Calculated properties

Within r²SCAN, vacant O site in amorphous In–Zn oxide (In:Zn = 1:2) (156-atom sample no. 3, Fermi level at the conduction band minimum, against ½O2) (remark: a learned potential made the glass; not checked against measurements) is found to have a lowest formation energy plus long-range migration barrier (charge +2) of 2.60 eV.

Within HISS, interstitial H in amorphous In-Ga-Zn oxide (In:Ga:Zn = 3:2:1) (mean over samples, Fermi level at the conduction band minimum, against ½H2) (remark: a learned potential made the glass; the activation energy is too high, to judge by measurements) is found to have a lowest formation energy plus long-range migration barrier (charge +1) of 0.52 eV.

vacant O site in amorphous In–Ga oxide (In:Ga = 3:1) (180-atom sample no. 7, Fermi level at the conduction band minimum, against ½O2) was studied in HSE06 (remark: a learned potential made the glass; not checked against measurements), where its lowest formation energy plus long-range migration barrier (charge +2) equals 2.76 eV.

interstitial H in amorphous In-Ga oxide (In:Ga = 2:1) (mean over samples, Fermi level at the conduction band minimum, against ½H2) was studied in r²SCAN (remark: a learned potential made the glass; the activation energy is too high, to judge by measurements), where its lowest formation energy plus long-range migration barrier (charge +1) equals -0.03 eV.